the aqueous conversion of [Sn(C2H4O7P2)(H2O)2]²⁻ (distorted seesaw, singlet, ligand bound by 2 phosphoryl O, protonated at alcohol O) to [Sn(C2H5O7P2)(OH)]²⁻ (trigonal pyramidal, singlet, ligand bound by 2 phosphoryl O, protonated at alcohol O and phosphoryl O), balanced by liquid water; ligand, in any protonation state: 1-hydroxyethane-1,1-diphosphonate | ωB97M-V/SMD//B3LYP-D4 with no outer waters (remark: not checked against measurements) | Gibbs energy change under standard-state conditions at 25 °C -5.8 kJ/mol
wurtzite CoO(0001) with 5.7 bridging OH per nm² (a model of native cobalt oxide), reaction Ru(dmbd)(CO)3 → Ru(dmbd)(CO)2* + CO (Ru(dmbd)(CO)3 = tricarbonyl(2,3-dimethylbutadiene)ruthenium), 1.40 nm² cell | r2SCAN+rVV10 (remark: this method missed its lab check on barriers; a lower path may exist) | activation barrier from the adsorbed state 1.25 eV | transition-state energy relative to the separated reactants 0.46 eV
free-standing monolayer 1H-MoSe2 with a vacancy of one Mo and three of its Se neighbours (cut from the upper face), in a periodic sheet of 77 atoms | HSE06+rVV10 on r2SCAN+rVV10 geometries | highest filled level relative to the vacuum (upper face) -5.70 eV | lowest empty level relative to the vacuum (upper face) -4.41 eV
non-crystalline In–Ga–Zn oxide with [In]:[Ga]:[Zn] = 5:1:3, O atom (of those within 4 Å) whose 1s level changes most at an O vacancy (charge 0) | LAK with a full core hole on r2SCAN geometries (remark: such values missed their lab check; a learned potential made the glass; some sites may ionize in a larger cell; some sites aren't minima in HSE06) | onset energy E_onset of the O K absorption edge at 0.25 Mb (average of 15 site values, 1 eV broadening, calibrated against the measured ZnO peak) 531.64 eV | lowest site-resolved O K-edge NEXAFS onset (15 sites, threshold of 0.25 Mb, spectra broadened by 1 eV and calibrated to the experimental peak of ZnO) 530.99 eV | oxygen K-edge X-ray absorption threshold, highest of 15 sites, taken where the cross section reaches 0.25 Mb with 1 eV broadening and calibration against the measured peak of ZnO 532.44 eV | standard deviation (1σ) of the O K-edge absorption onset over 15 sites 0.40 eV | mean O K-edge centroid energy for 15 sites (528–548 eV window, 1 eV broadening, calibrated against the experimental ZnO peak) 538.40 eV | O K-edge XANES centroid energy (min. of 15 sites, range 528–548 eV, broadening 1 eV, calibrated to the expt. ZnO peak) 537.96 eV
OH-terminated amorphous SiO2 (4.1 OH nm⁻²), reaction [C2H2N3]* + Hf(NMe2)4 → NMe2* + [C2H2N3]Hf(NMe2)3 (Hf(NMe2)4 = tetrakis(dimethylamido)hafnium) at a full inhibitor layer of 1,2,4-triazole (bound by triazole + OH* → C2H2N3* + H2O; 3.4 per nm²), 1.45 nm² cell, gas at 10 Pa | transition-state theory on HSE06-D3(BJ)//r2SCAN+rVV10 (remark: not checked against measurements; from a constrained structure, not a true saddle; one patch of a glass that a learned potential made; the slab has a lower form; with estimated vibrations) | log10 of the net rate per site in s⁻¹ at 150 °C, ignoring competing reactions -4.9 | log10 of the net rate per site in s⁻¹ at 250 °C, ignoring competing reactions -4.9 | log10 of the net rate per site in s⁻¹ at 350 °C, ignoring competing reactions -4.9
a-InGaZnO4 at a low density of 5.24 g/cm³, O atom (bonded to 4 In; 3.40 Å from the defect) at an O vacancy (charge +2; the missing O was bonded to 1 In, 1 Ga and 1 Zn; nearest metals In at 2.6 Å, Zn at 2.9 Å and Zn at 3.4 Å) | r2SCAN (remark: such values missed their lab check; a learned potential made the glass; includes a lasting rearrangement of the glass) | ¹⁷O C_Q -3.71 MHz | electric field gradient asymmetry parameter 0.64
Zn/Ge co-substituted wurtzite AlN with cation-site fractions of 12.5% Zn and 12.5% Ge, stress-free, one quasi-random Al36Zn6Ge6N48 cell | PBEsol | κ_⊥ (static, perpendicular to c, fixed strain) 9.08 | static dielectric tensor component ε_33 at fixed strain 10.47
tetragonal BaTiO3 (P4mm), N on O's site, on the 2c site with 2 Ti neighbours at a mean 1.99 Å | DD-RSH-CAM (remark: the perfect host is probably unstable at 0 K; a further charge may be stable; this method missed its lab check) | upper limit of the stable charge-state range 5 e | minimum stable charge state -1 e
antipolar orthorhombic Pbca ZrO2 with a calcium cation fraction of 3.12% and a compensating oxygen-vacancy concentration of 1.56% of O sites, clamped to the polar phase's (001) plane at -2% biaxial strain, in its own lowest orientation, one quasi-random Zr31CaO63 cell | r2SCAN+rVV10 | mean q_B(Ca) 1.58 e | mean q_B(Zr) 2.68 e | mean q_B(O) -1.35 e
monoclinic HfO2 (#14), oxygen divacancy, charge -3, spin 1/2, on the O site with 4 Hf at a mean 2.20 Å and the O site with 4 Hf at a mean 2.20 Å, about Ci symmetry, nucleus: Hf with 6 O at 2.06 to 2.28 Å, 3.36 Å from the atom with the most spin, mean of 2 alike | r2SCAN on HSE06 geometries | spin density integrated over the atom's Voronoi cell 0.071 electrons
GaN (#186), Cd substituting for Ga at an extrinsic stacking fault (ESF) on (0001), charge -1 | r2SCAN | Bader charge of Cd at the site nearest the fault plane 0.99 e | shortest interatomic distance from Cd at the site adjacent to the fault plane (closest site) 2.172 Å | cadmium Bader net charge away from the fault (bulk-like site) 1.01 e | distance between Cd and its closest neighboring atom, far from the fault 2.18 Å
CHCHCCO* → CHCHC* + CO* on Ru(10-15) | RPBE//rev-vdW-DF2 | barrier height from the adsorbed reactant to the transition state 0.42 eV